DFT results

Calculations on SO$_{2}$-adsorbed α-cristobalite SiO$_{2}$ (101) surface, 4.9 single silanol groups/nm² (0.61 intact molecules per nm²) with HSE06-D3//r2SCAN+rVV10 (remark: the same calculation in r2SCAN+rVV10 missed its lab check) yield an electronic adsorption energy ΔE$_{ads}$, exothermic negative of -0.54 eV.